RPBE on rescaled rev-vdW-DF2 geometries run on inward diffusion of N at the stepped Rh(211) surface, 1.4 N atoms/nm², from its most stable site up to 2.15 Å deep to that 2.15 to 4.3 Å deep (remark: not checked against measurements; not the effective barrier, as the route passes a lower minimum that would trap the atom) finished: saddle-point energy relative to the initial site, ZPE not included = 2.14 eV
RPBE//rev-vdW-DF2 run on the reaction Mo(acac)3* → Mo(acac)2* + acac* on Mo(110) precovered with 3.4 C2H5 per nm², 1.75 nm² cell, acac: acetylacetonate (remark: the top lies below the separated reactants or products) finished: apparent activation barrier, referenced to the gas-phase reactant = 1.78 eV